Relaxed structures from a DFT study of the reaction O-H* + Ti(C5Me5)(OMe)3 → O-Ti(C5Me5)(OMe)2* + MeOH (first ligand exchange) on α-cristobalite SiO2(101) with 4.9 single silanols per nm²

They can include metastable forms, forms that only their symmetry keeps from distorting, and reference structures, such as a clean host or a free molecule. Many lattices were held, and may come from another functional. Learned potentials proposed many of the starting structures, and made any amorphous part.

A slab (13 C, 40 H, 67 O, 32 Si and 1 Ti atoms), relaxed in r2SCAN+rVV10 with the first 40 atoms held:
153
Lattice="12.8567 0 0 -2.0524 12.6918 0 0 0 27.5" pbc="T T F"
H 7.08 2.814 6
H 3.353 5.987 6
H -0.375 9.16 6
H 8.755 12.333 6
H 1.73 0.184 6.474
H 10.859 3.357 6.474
H 7.132 6.53 6.474
H 3.405 9.703 6.474
O 5.86 1.102 7.332
O 2.133 4.275 7.332
O 11.262 7.448 7.332
O 7.535 10.621 7.332
Si 6.589 2.542 7.355
Si 2.862 5.715 7.355
Si -0.866 8.888 7.355
Si 8.264 12.061 7.355
Si 2.254 0.294 7.843
O 9.266 0.518 7.774
Si 11.383 3.467 7.843
O 5.539 3.691 7.774
Si 7.656 6.64 7.843
O 1.812 6.864 7.774
Si 3.929 9.813 7.843
O 10.942 10.037 7.774
O 0 2.816 7.898
O 9.129 5.989 7.898
O 5.402 9.162 7.898
O 1.675 12.335 7.898
Si 5.232 0.017 8.345
O 2.383 1.84 8.29
Si 1.505 3.19 8.345
O 11.512 5.013 8.29
Si 10.634 6.363 8.345
O 7.785 8.186 8.29
Si 6.907 9.536 8.345
O 4.058 11.358 8.29
O 7.806 2.577 8.414
O 4.078 5.75 8.414
O 0.351 8.923 8.414
O 9.48 12.096 8.414
Si 9.11 1.721 8.849
Si 10.774 11.237 8.849
O 10.408 2.68 8.864
Si 5.379 4.892 8.851
O 6.68 5.85 8.865
Si 1.65 8.067 8.856
O 2.955 9.018 8.866
O -0.775 12.187 8.867
O 5.249 0.636 9.841
O 1.537 3.823 9.828
O 10.662 7.01 9.821
O 6.932 10.158 9.831
O 8.946 1.147 10.347
O 5.202 4.302 10.344
O 10.509 10.659 10.332
O 1.451 7.504 10.359
O 0.099 2.136 11.242
O 9.181 5.356 11.22
O 1.744 11.659 11.247
Si 4.593 0.377 11.295
Si 0.873 3.559 11.269
Si 9.984 6.762 11.258
O 5.459 8.549 11.306
Si 6.269 9.952 11.284
O -0.154 4.763 11.601
O 8.968 7.965 11.603
O 5.287 11.195 11.58
O 3.597 1.602 11.652
Si 11.049 10.833 11.847
Si 9.429 1.385 11.874
Si 5.675 4.534 11.875
Si 1.925 7.696 11.897
O -0.344 10.173 11.951
O 7.143 3.916 12.149
O 3.395 7.072 12.124
O 10.887 0.753 12.152
O 9.556 2.956 12.23
O 5.79 6.103 12.227
O -1.654 12.392 12.245
O 2.033 9.253 12.321
O 5.744 0.367 12.436
Si 12.446 1.089 12.379
O 2.023 3.573 12.406
Si 8.691 4.311 12.362
O 11.142 6.753 12.389
Si 4.935 7.466 12.397
O 7.439 9.962 12.402
Si 1.156 10.618 12.353
Si -0.391 5.891 12.74
O 8.349 0.658 12.822
Si 3.363 2.744 12.779
O 4.623 3.762 12.829
O 0.877 6.891 12.838
Si 8.746 9.083 12.757
O 10.03 10.064 12.843
Si 5.079 12.283 12.767
O 8.92 4.987 13.834
O 1.158 11.319 13.801
O -0.16 1.752 13.851
O 5.091 8.057 13.903
H 9.838 4.973 14.146
H 0.753 1.703 14.172
O 3.037 2.107 14.236
O -0.744 5.167 14.161
H 5.985 8.297 14.181
O 8.413 8.356 14.178
O 5.065 11.593 14.216
H 6.21 2.092 14.282
H -0.365 4.292 14.309
H 8.692 7.438 14.274
H 1.889 11.185 14.449
H 4.272 11.14 14.58
H 3.688 1.533 14.677
H 2.128 9.044 15.053
C 6.005 2.161 15.355
H 5.408 3.061 15.535
H 8.51 0.281 15.614
O 2.991 10.816 15.657
O 5.289 1.017 15.777
H 6.954 2.246 15.886
C 2.621 9.468 15.932
H 6.169 10.378 15.919
H 0.34 12.091 16.002
H 3.507 8.864 16.145
C 8.695 0.465 16.675
H 2.419 0.996 16.787
H 8.834 1.539 16.818
H 1.93 9.429 16.781
Ti 3.255 12.261 16.881
H 7.595 12.672 16.919
H 5.483 9.178 17.026
C 6.003 10.136 16.971
C 0.413 12.607 16.968
H 6.989 9.995 17.431
C 5.556 12.612 17.544
H -0.446 12.32 17.582
C 5.261 11.223 17.675
O 1.601 12.274 17.666
H 7.48 2.634 18.092
C 6.77 0.632 18.448
H 5.759 2.544 18.466
H 3.939 8.951 18.581
C 6.738 2.107 18.693
C 4.252 11.08 18.671
C 3.92 12.377 19.148
C 3.66 9.812 19.19
H 2.567 9.861 19.226
H 6.95 2.324 19.745
H 4.62 1.013 20.15
H 4.006 9.619 20.212
H 2.074 12.016 20.168
C 2.937 12.681 20.224
H 3.397 12.56 21.212

A slab (13 C, 40 H, 67 O, 32 Si and 1 Ti atoms), relaxed in r2SCAN+rVV10 with the first 40 atoms held:
153
Lattice="12.8567 0 0 -2.0524 12.6918 0 0 0 27.5" pbc="T T F"
H 7.08 2.814 6
H 3.353 5.987 6
H -0.375 9.16 6
H 8.755 12.333 6
H 1.73 0.184 6.474
H 10.859 3.357 6.474
H 7.132 6.53 6.474
H 3.405 9.703 6.474
O 5.86 1.102 7.332
O 2.133 4.275 7.332
O 11.262 7.448 7.332
O 7.535 10.621 7.332
Si 6.589 2.542 7.355
Si 2.862 5.715 7.355
Si -0.866 8.888 7.355
Si 8.264 12.061 7.355
Si 2.254 0.294 7.843
O 9.266 0.518 7.774
Si 11.383 3.467 7.843
O 5.539 3.691 7.774
Si 7.656 6.64 7.843
O 1.812 6.864 7.774
Si 3.929 9.813 7.843
O 10.942 10.037 7.774
O 0 2.816 7.898
O 9.129 5.989 7.898
O 5.402 9.162 7.898
O 1.675 12.335 7.898
Si 5.232 0.017 8.345
O 2.383 1.84 8.29
Si 1.505 3.19 8.345
O 11.512 5.013 8.29
Si 10.634 6.363 8.345
O 7.785 8.186 8.29
Si 6.907 9.536 8.345
O 4.058 11.358 8.29
O 7.806 2.577 8.414
O 4.078 5.75 8.414
O 0.351 8.923 8.414
O 9.48 12.096 8.414
Si 5.381 4.894 8.846
Si 10.771 11.236 8.848
Si 9.109 1.72 8.85
O 10.409 2.679 8.865
O 6.68 5.852 8.865
Si 1.65 8.067 8.855
O 2.955 9.019 8.867
O -0.774 12.184 8.87
O 5.233 0.621 9.84
O 1.554 3.809 9.838
O 10.691 7.007 9.819
O 6.908 10.181 9.83
O 5.208 4.309 10.34
O 10.479 10.652 10.323
O 8.944 1.149 10.351
O 1.467 7.495 10.358
O 0.151 2.094 11.243
O 9.232 5.313 11.191
Si 10.018 6.728 11.249
Si 4.624 0.393 11.318
Si 0.911 3.524 11.287
O 5.474 8.543 11.273
Si 6.279 9.954 11.298
O 1.797 11.667 11.376
O -0.131 4.716 11.625
O 8.983 7.916 11.584
O 3.62 1.618 11.65
O 5.291 11.153 11.707
O -0.322 10.133 11.839
Si 11.067 10.789 11.823
Si 9.452 1.359 11.874
Si 5.701 4.536 11.863
Si 1.937 7.685 11.896
O 10.917 0.73 12.114
O 7.171 3.916 12.119
O 3.416 7.074 12.136
O 5.827 6.108 12.218
O -1.638 12.341 12.25
O 9.576 2.928 12.254
Si 8.721 4.29 12.346
O 2.039 9.234 12.338
O 5.821 0.458 12.395
Si 12.475 1.046 12.368
O 2.044 3.54 12.444
O 11.169 6.72 12.386
Si 4.961 7.461 12.36
O 7.473 9.92 12.394
Si 1.135 10.585 12.391
Si -0.366 5.858 12.748
Si 8.776 9.032 12.739
O 8.409 0.616 12.844
Si 3.41 2.739 12.805
O 4.647 3.789 12.825
O 0.903 6.859 12.836
O 10.069 10 12.832
Si 5.08 12.302 12.845
O -0.151 1.705 13.846
O 8.94 5.001 13.805
O 5.162 8.082 13.867
O 0.915 11.172 13.86
H 6.379 2.201 13.998
H 9.851 4.969 14.135
H 6.085 8.223 14.132
O 8.431 8.279 14.146
H 0.748 1.625 14.195
O -0.72 5.156 14.179
H 8.707 7.355 14.215
O 3.186 2.086 14.266
H -0.337 4.284 14.336
O 4.89 11.697 14.305
H 1.517 11.26 14.634
H 3.938 1.617 14.696
H 4.129 9.381 14.695
H 1.897 8.572 14.76
C 6.34 2.135 15.089
H 9.245 0.23 15.176
H 6.862 10.366 15.192
O 3.49 9.796 15.306
O 5.52 1.047 15.475
H 7.364 2.03 15.454
H 5.919 3.073 15.472
C 2.482 8.838 15.643
Ti 3.918 11.963 15.923
H 0.244 12.597 15.966
H 2.932 7.938 16.07
C 6.765 10.08 16.243
O 2.075 11.701 16.188
C 9.253 0.434 16.251
H 6.374 9.061 16.289
H 9.243 1.517 16.387
H 1.824 9.31 16.37
H 10.209 0.065 16.64
H 7.776 10.058 16.664
C 1.054 12.525 16.701
H 3.475 0.845 16.909
C 5.895 11.041 16.974
C 6.069 12.452 16.952
H 4.654 8.618 17.533
H 0.647 12.097 17.624
H 7.668 2.413 17.662
C 7.104 0.337 17.759
C 4.787 10.744 17.811
H 5.94 2.143 17.89
C 6.935 1.767 18.145
C 4.322 9.392 18.225
H 3.234 9.336 18.298
C 4.248 11.972 18.275
H 4.665 0.385 19.129
H 7.059 1.877 19.228
H 4.725 9.145 19.215
H 2.397 11.325 19.154
C 3.133 12.125 19.253
H 3.513 12.094 20.282

A slab (13 C, 40 H, 67 O, 32 Si and 1 Ti atoms), relaxed in r2SCAN+rVV10 with the first 40 atoms held:
153
Lattice="12.8567 0 0 -2.0524 12.6918 0 0 0 27.5" pbc="T T F"
H 7.08 2.814 6
H 3.353 5.987 6
H -0.375 9.16 6
H 8.755 12.333 6
H 1.73 0.184 6.474
H 10.859 3.357 6.474
H 7.132 6.53 6.474
H 3.405 9.703 6.474
O 5.86 1.102 7.332
O 2.133 4.275 7.332
O 11.262 7.448 7.332
O 7.535 10.621 7.332
Si 6.589 2.542 7.355
Si 2.862 5.715 7.355
Si -0.866 8.888 7.355
Si 8.264 12.061 7.355
Si 2.254 0.295 7.843
O 9.267 0.518 7.773
Si 11.383 3.467 7.843
O 5.539 3.691 7.773
Si 7.656 6.64 7.843
O 1.812 6.864 7.773
Si 3.929 9.813 7.843
O 10.941 10.037 7.773
O 0 2.816 7.898
O 9.129 5.989 7.898
O 5.402 9.162 7.898
O 1.675 12.335 7.898
Si 5.232 0.017 8.345
O 2.383 1.84 8.29
Si 1.505 3.19 8.345
O 11.512 5.013 8.29
Si 10.634 6.363 8.345
O 7.785 8.186 8.29
Si 6.907 9.536 8.345
O 4.058 11.358 8.29
O 7.806 2.577 8.414
O 4.078 5.75 8.414
O 0.351 8.923 8.414
O 9.481 12.096 8.414
Si 9.11 1.721 8.849
Si 5.379 4.891 8.848
Si 10.772 11.237 8.848
O 10.409 2.68 8.864
O 6.679 5.849 8.865
Si 1.651 8.066 8.857
O 2.954 9.021 8.866
O -0.773 12.184 8.869
O 5.239 0.623 9.849
O 1.544 3.841 9.817
O 10.681 7.012 9.82
O 6.917 10.173 9.828
O 5.203 4.277 10.333
O 10.483 10.667 10.33
O 8.949 1.151 10.351
O 1.474 7.495 10.362
O 0.155 2.114 11.216
O 9.205 5.344 11.2
Si 4.612 0.384 11.321
Si 0.893 3.556 11.257
Si 10.007 6.751 11.253
O 5.466 8.555 11.293
Si 6.278 9.958 11.292
O 1.77 11.663 11.317
O -0.162 4.734 11.598
O 8.988 7.951 11.598
O 3.612 1.606 11.68
O 5.302 11.188 11.652
Si 11.054 10.82 11.834
Si 9.453 1.383 11.872
Si 5.696 4.519 11.855
Si 1.945 7.679 11.903
O -0.341 10.151 11.878
O 10.919 0.758 12.126
O 7.167 3.901 12.123
O 3.422 7.076 12.149
O 9.584 2.954 12.234
O 5.822 6.094 12.165
Si 8.71 4.305 12.345
O 2.03 9.235 12.334
O -1.637 12.373 12.256
O 5.781 0.399 12.444
Si 12.479 1.084 12.358
O 2.051 3.606 12.38
O 11.161 6.737 12.39
Si 4.973 7.452 12.377
O 7.466 9.95 12.391
Si 1.137 10.589 12.36
Si -0.377 5.865 12.737
O 8.395 0.652 12.838
Si 3.376 2.768 12.79
O 4.654 3.767 12.835
O 0.898 6.856 12.833
Si 8.766 9.067 12.75
O 10.054 10.043 12.848
Si 5.101 12.305 12.816
O -0.124 1.777 13.817
O 8.929 5.003 13.809
O 1.039 11.219 13.838
O 5.207 8.007 13.886
H 0.797 1.75 14.123
H 9.844 4.978 14.131
H 6.122 8.204 14.131
O 3.015 2.175 14.249
O -0.722 5.138 14.159
H 8.694 7.402 14.24
O 8.423 8.326 14.164
H -0.39 4.237 14.266
O 5.045 11.669 14.293
H 6.048 2.162 14.427
H 1.758 11.069 14.5
H 4.201 11.355 14.675
H 3.682 1.673 14.777
H 2.288 8.874 15.383
H -0.346 12.51 15.399
C 6.022 1.929 15.496
H 4.032 9.165 15.511
O 2.844 10.846 15.686
O 4.931 1.052 15.76
H 6.971 1.461 15.774
C 3.056 9.453 15.907
H 5.89 2.863 16.052
H 1.418 1.348 16.243
H 0.1 10.107 16.152
C 1.494 0.268 16.374
H -1.542 12.593 16.688
H 6.278 11.569 16.755
Ti 2.821 12.292 16.907
H 3.012 9.215 16.975
H 3.08 2.651 17.056
C 0.144 10.078 17.245
C 0.474 12.618 17.397
H 0.646 9.156 17.54
O 4.485 12.191 17.526
H -0.891 10.018 17.603
C 5.82 11.82 17.718
C 0.806 11.294 17.798
C 3.247 2.321 18.083
C 3.293 0.832 18.178
H 6.374 12.649 18.173
H 4.179 2.775 18.429
H 5.885 10.952 18.386
H 2.438 2.727 18.701
C 1.78 11.377 18.831
C 4.107 0.066 19.061
H 2.07 9.279 19.202
H 3.502 10.265 19.514
C 2.409 10.246 19.578
H 5.484 1.554 19.788
C 5.059 0.592 20.083
H 3.836 12.592 20.243
H 2.152 10.291 20.642
H 4.557 0.737 21.046

A slab (13 C, 40 H, 67 O, 32 Si and 1 Ti atoms), relaxed in r2SCAN+rVV10 with the first 40 atoms held:
153
Lattice="12.8567 0 0 -2.0524 12.6918 0 0 0 27.5" pbc="T T F"
H 7.08 2.814 6
H 3.353 5.987 6
H -0.375 9.16 6
H 8.755 12.333 6
H 1.73 0.184 6.474
H 10.859 3.357 6.474
H 7.132 6.53 6.474
H 3.405 9.703 6.474
O 5.86 1.102 7.332
O 2.133 4.275 7.332
O 11.262 7.448 7.332
O 7.535 10.621 7.332
Si 6.589 2.542 7.355
Si 2.862 5.715 7.355
Si -0.866 8.888 7.355
Si 8.264 12.061 7.355
Si 2.254 0.295 7.843
O 9.267 0.518 7.773
Si 11.383 3.467 7.843
O 5.539 3.691 7.773
Si 7.656 6.64 7.843
O 1.812 6.864 7.773
Si 3.929 9.813 7.843
O 10.941 10.037 7.773
O 0 2.816 7.898
O 9.129 5.989 7.898
O 5.402 9.162 7.898
O 1.675 12.335 7.898
Si 5.232 0.017 8.345
O 2.383 1.84 8.29
Si 1.505 3.19 8.345
O 11.512 5.013 8.29
Si 10.634 6.363 8.345
O 7.785 8.186 8.29
Si 6.907 9.536 8.345
O 4.058 11.358 8.29
O 7.806 2.577 8.414
O 4.078 5.75 8.414
O 0.351 8.923 8.414
O 9.481 12.096 8.414
Si 9.109 1.721 8.849
Si 5.379 4.891 8.849
Si 10.772 11.237 8.847
O 10.409 2.68 8.864
O 6.68 5.849 8.865
Si 1.651 8.065 8.855
O 2.954 9.02 8.866
O -0.773 12.184 8.869
O 5.244 0.625 9.847
O 1.545 3.842 9.816
O 10.678 7.01 9.821
O 6.919 10.169 9.831
O 5.201 4.284 10.337
O 10.485 10.667 10.328
O 8.949 1.148 10.35
O 1.466 7.491 10.357
O 0.16 2.107 11.209
O 9.213 5.333 11.203
Si 4.618 0.374 11.318
Si 0.897 3.55 11.256
Si 10.01 6.742 11.258
O 5.483 8.534 11.291
Si 6.285 9.943 11.296
O 1.779 11.651 11.296
O -0.16 4.724 11.602
O 8.991 7.938 11.612
O 3.613 1.59 11.682
O 5.301 11.164 11.663
Si 11.06 10.819 11.83
Si 9.455 1.372 11.873
Si 5.697 4.511 11.86
Si 1.944 7.67 11.896
O -0.335 10.148 11.87
O 10.924 0.75 12.119
O 7.169 3.893 12.117
O 3.422 7.063 12.128
O 9.583 2.942 12.241
O 5.82 6.083 12.193
Si 8.712 4.295 12.346
O 2.034 9.225 12.331
Si 1.147 10.584 12.347
O -1.629 12.371 12.254
O 5.785 0.385 12.441
Si 12.482 1.08 12.353
O 2.058 3.598 12.375
O 11.167 6.729 12.391
Si 4.969 7.444 12.378
O 7.472 9.936 12.397
Si -0.372 5.856 12.74
O 8.4 0.632 12.837
Si 3.378 2.754 12.79
O 4.66 3.747 12.837
O 0.904 6.846 12.832
Si 8.779 9.062 12.761
O 10.062 10.044 12.846
Si 5.103 12.289 12.819
O -0.123 1.777 13.811
O 8.926 4.992 13.811
O 1.068 11.229 13.819
O 5.16 8.019 13.885
H 0.799 1.759 14.115
H 9.839 4.968 14.136
H 6.06 8.257 14.147
O 3.005 2.165 14.247
O -0.715 5.13 14.163
O 8.462 8.337 14.187
H -0.388 4.227 14.266
H 8.699 7.404 14.254
O 5.043 11.666 14.303
H 5.999 2.102 14.467
H 1.761 11.013 14.491
H 4.209 11.309 14.667
H 3.651 1.638 14.777
H 2.962 8.821 14.996
H -0.389 12.575 15.372
C 5.967 1.859 15.534
O 2.835 10.762 15.677
O 4.87 0.985 15.784
H 6.912 1.386 15.811
C 3.104 9.386 15.92
H 0.158 10.033 15.948
H 5.834 2.789 16.098
H 4.144 9.26 16.239
H 1.476 1.405 16.261
C 1.475 0.319 16.358
H 0.465 0.013 16.655
H 2.439 8.99 16.692
H 6.318 11.643 16.94
Ti 2.766 12.204 16.906
C -0.008 10.052 17.029
H 3.149 2.589 17.244
H -1.09 10.143 17.175
H 0.298 9.088 17.438
C 0.421 12.559 17.371
O 4.423 12.121 17.535
C 0.693 11.198 17.681
C 5.755 11.849 17.857
C 3.254 0.685 18.233
C 3.258 2.178 18.251
H 8.254 0.018 18.366
H 5.821 10.979 18.522
H 4.185 2.574 18.673
C 1.65 11.168 18.733
H 2.432 2.563 18.859
H 1.796 9.041 19.015
C 1.968 12.517 19.072
H 3.316 9.896 19.266
C 2.231 9.964 19.402
H 5.44 1.194 19.939
C 4.963 0.235 20.154
H 3.702 12.187 20.288
H 2.046 9.991 20.481
H 4.439 0.338 21.112

A slab (13 C, 40 H, 67 O, 32 Si and 1 Ti atoms), relaxed in r2SCAN+rVV10 with the first 40 atoms held:
153
Lattice="12.8567 0 0 -2.0524 12.6918 0 0 0 27.5" pbc="T T F"
H 7.08 2.814 6
H 3.353 5.987 6
H -0.375 9.16 6
H 8.755 12.333 6
H 1.73 0.184 6.474
H 10.859 3.357 6.474
H 7.132 6.53 6.474
H 3.405 9.703 6.474
O 5.86 1.102 7.332
O 2.133 4.275 7.332
O 11.262 7.448 7.332
O 7.535 10.621 7.332
Si 6.589 2.542 7.355
Si 2.862 5.715 7.355
Si -0.866 8.888 7.355
Si 8.264 12.061 7.355
Si 2.254 0.295 7.843
O 9.267 0.518 7.773
Si 11.383 3.467 7.843
O 5.539 3.691 7.773
Si 7.656 6.64 7.843
O 1.812 6.864 7.773
Si 3.929 9.813 7.843
O 10.941 10.037 7.773
O 0 2.816 7.898
O 9.129 5.989 7.898
O 5.402 9.162 7.898
O 1.675 12.335 7.898
Si 5.232 0.017 8.345
O 2.383 1.84 8.29
Si 1.505 3.19 8.345
O 11.512 5.013 8.29
Si 10.634 6.363 8.345
O 7.785 8.186 8.29
Si 6.907 9.536 8.345
O 4.058 11.358 8.29
O 7.806 2.577 8.414
O 4.078 5.75 8.414
O 0.351 8.923 8.414
O 9.481 12.096 8.414
Si 10.773 11.238 8.845
Si 9.109 1.719 8.852
O 10.408 2.678 8.865
Si 5.379 4.894 8.85
O 6.682 5.848 8.866
Si 1.649 8.066 8.854
O 2.955 9.019 8.866
O -0.773 12.186 8.868
O 1.548 3.836 9.819
O 10.642 6.997 9.831
O 6.978 10.165 9.822
O 5.245 0.616 9.853
O 5.186 4.324 10.35
O 10.496 10.662 10.324
O 8.942 1.135 10.351
O 1.447 7.504 10.357
O 0.126 2.124 11.207
O 5.48 8.537 11.243
Si 4.62 0.365 11.324
Si 0.888 3.553 11.257
O 9.225 5.337 11.284
Si 10.009 6.755 11.294
Si 6.313 9.929 11.262
O 1.775 11.647 11.314
O -0.15 4.74 11.604
O 5.319 11.163 11.555
O 3.634 1.591 11.693
O 8.995 7.953 11.667
Si 11.071 10.833 11.823
Si 9.444 1.346 11.878
Si 5.685 4.535 11.875
Si 1.948 7.672 11.888
O -0.331 10.144 11.88
O 10.918 0.733 12.122
O 7.146 3.888 12.099
O 3.43 7.06 12.068
O -1.605 12.392 12.219
Si 12.475 1.079 12.345
O 9.546 2.912 12.254
O 5.811 6.098 12.266
O 2.048 9.224 12.341
O 5.793 0.347 12.448
O 2.042 3.57 12.386
Si 8.687 4.274 12.386
O 11.196 6.752 12.394
Si 4.967 7.471 12.354
O 7.45 9.915 12.408
Si 1.147 10.576 12.364
O 8.4 0.571 12.84
Si 3.379 2.756 12.795
O 4.642 3.769 12.843
Si -0.357 5.867 12.751
O 0.928 6.848 12.841
Si 8.795 9.097 12.805
O 10.058 10.101 12.844
Si 5.108 12.224 12.76
O -0.133 1.757 13.813
O 5.221 8.087 13.841
O 1.052 11.213 13.84
O 8.813 4.892 13.884
H 5.217 9.049 13.94
H 0.784 1.723 14.126
O -0.677 5.141 14.175
H 9.704 5.097 14.195
O 5.024 11.405 14.157
H 6.219 2.102 14.269
O 3.044 2.159 14.26
H -0.408 4.217 14.252
O 8.654 8.474 14.293
H 7.925 7.858 14.425
H 1.757 11.056 14.511
H 4.172 11.339 14.642
H 3.744 1.678 14.758
H 2.899 8.906 15.13
C 6.148 2.001 15.356
H -0.274 12.539 15.549
O 5.098 1.095 15.676
H 7.106 1.636 15.74
O 2.875 10.891 15.692
H 5.932 2.987 15.782
C 3.191 9.534 15.978
H 4.269 9.425 16.141
H 1.575 1.433 16.31
H 0.357 10.094 16.369
C 1.641 0.362 16.506
H 6.556 12.092 16.5
H 0.675 0.036 16.908
H 2.664 9.188 16.871
Ti 2.993 12.38 16.868
H 3.303 2.76 16.985
O 4.695 12.205 17.345
C 2.732 0.058 17.479
C 0.3 10.216 17.455
C 6.054 11.885 17.45
H -0.764 10.295 17.703
H 6.176 10.82 17.679
H 0.678 9.306 17.924
C 1.019 11.439 17.918
C 3.518 2.469 18.016
C 3.556 0.985 18.171
H 6.522 12.474 18.247
H 4.468 2.929 18.3
H 2.741 2.907 18.653
C 2.06 11.549 18.878
C 4.419 0.244 19.031
H 2.389 9.462 19.283
H 3.825 10.467 19.487
H 5.849 1.747 19.611
C 2.738 10.441 19.617
C 5.442 0.798 19.967
H 6.278 0.105 20.092
H 2.543 10.51 20.693
H 5.01 0.978 20.958

A slab (13 C, 40 H, 67 O, 32 Si and 1 Ti atoms), relaxed in r2SCAN+rVV10 with the first 40 atoms held:
153
Lattice="12.8567 0 0 -2.0524 12.6918 0 0 0 27.5" pbc="T T F"
H 7.08 2.814 6
H 3.353 5.987 6
H -0.375 9.16 6
H 8.755 12.333 6
H 1.73 0.184 6.474
H 10.859 3.357 6.474
H 7.132 6.53 6.474
H 3.405 9.703 6.474
O 5.86 1.102 7.332
O 2.133 4.275 7.332
O 11.262 7.448 7.332
O 7.535 10.621 7.332
Si 6.589 2.542 7.355
Si 2.862 5.715 7.355
Si -0.866 8.888 7.355
Si 8.264 12.061 7.355
Si 2.254 0.294 7.843
O 9.266 0.518 7.774
Si 11.383 3.467 7.843
O 5.539 3.691 7.774
Si 7.656 6.64 7.843
O 1.812 6.864 7.774
Si 3.929 9.813 7.843
O 10.942 10.037 7.774
O 0 2.816 7.898
O 9.129 5.989 7.898
O 5.402 9.162 7.898
O 1.675 12.335 7.898
Si 5.232 0.017 8.345
O 2.383 1.84 8.29
Si 1.505 3.19 8.345
O 11.512 5.013 8.29
Si 10.634 6.363 8.345
O 7.785 8.186 8.29
Si 6.907 9.536 8.345
O 4.058 11.358 8.29
O 7.806 2.577 8.414
O 4.078 5.75 8.414
O 0.351 8.923 8.414
O 9.48 12.096 8.414
Si 9.11 1.721 8.85
Si 5.379 4.892 8.848
Si 10.773 11.238 8.848
O 10.409 2.679 8.865
O 6.679 5.85 8.866
Si 1.651 8.066 8.856
O 2.955 9.02 8.867
O -0.773 12.185 8.87
O 1.545 3.844 9.815
O 10.68 7.013 9.82
O 6.921 10.172 9.829
O 5.237 0.619 9.85
O 5.205 4.283 10.334
O 10.493 10.667 10.332
O 8.947 1.15 10.351
O 1.462 7.496 10.359
O 0.154 2.116 11.211
O 9.206 5.346 11.204
Si 4.613 0.387 11.326
Si 0.892 3.559 11.255
Si 10.007 6.753 11.255
O 5.465 8.558 11.293
Si 6.28 9.959 11.293
O 1.77 11.667 11.334
O -0.163 4.736 11.596
O 8.99 7.953 11.601
O 5.305 11.191 11.648
O 3.616 1.612 11.68
Si 11.059 10.824 11.838
Si 9.452 1.382 11.872
Si 5.699 4.527 11.856
Si 1.941 7.676 11.898
O -0.336 10.154 11.897
O 10.919 0.757 12.122
O 7.167 3.907 12.128
O 3.418 7.062 12.122
O 9.582 2.953 12.234
O 5.825 6.102 12.17
Si 8.712 4.305 12.348
O 2.037 9.23 12.332
O -1.633 12.379 12.255
O 5.785 0.405 12.445
Si 12.478 1.087 12.354
O 2.049 3.608 12.378
O 11.162 6.74 12.39
Si 4.963 7.454 12.37
O 7.464 9.947 12.396
Si 1.146 10.586 12.376
Si -0.377 5.866 12.737
O 8.397 0.649 12.841
Si 3.378 2.776 12.787
O 4.653 3.778 12.834
O 0.899 6.855 12.834
Si 8.77 9.07 12.755
O 10.052 10.053 12.848
Si 5.101 12.304 12.816
O -0.128 1.783 13.812
O 8.934 5 13.814
O 5.15 8.012 13.883
O 1.062 11.203 13.86
H 0.794 1.761 14.116
H 9.85 4.982 14.129
H 6.042 8.275 14.147
O 3.023 2.189 14.249
O -0.724 5.136 14.158
H 8.686 7.4 14.237
O 8.445 8.333 14.174
H -0.396 4.233 14.259
O 5.042 11.658 14.288
H 6.017 2.236 14.424
H 1.768 11.032 14.531
H 4.196 11.388 14.697
H 3.702 1.716 14.791
H 3.485 9.032 15.128
H -0.352 12.556 15.393
C 6.069 1.926 15.471
H 6.997 1.37 15.628
O 2.849 10.892 15.748
O 4.934 1.119 15.778
H 6.061 2.825 16.098
C 3.215 9.549 16.051
H 1.461 1.436 16.177
H 0.187 10.111 16.177
C 1.502 0.36 16.349
H 2.387 9.02 16.531
H 0.507 0.037 16.677
H 4.087 9.536 16.717
Ti 2.805 12.369 16.939
H 3.081 2.743 17.046
C 0.098 10.178 17.266
C 2.52 0.022 17.386
H -0.974 10.223 17.489
H 6.451 11.842 17.559
O 4.461 12.281 17.577
H 0.483 9.256 17.703
C 0.776 11.39 17.809
C 3.24 2.417 18.076
C 3.275 0.929 18.179
C 5.675 12.174 18.256
H 4.173 2.866 18.425
H 8.019 0.452 18.675
H 2.43 2.832 18.687
C 1.734 11.472 18.854
C 4.065 0.163 19.082
H 2.169 9.381 19.098
H 5.602 11.447 19.075
C 2.34 10.332 19.605
H 3.421 10.451 19.725
H 5.491 1.614 19.793
C 4.986 0.704 20.125
H 3.702 12.669 20.396
H 1.912 10.252 20.611
H 4.434 0.953 21.04
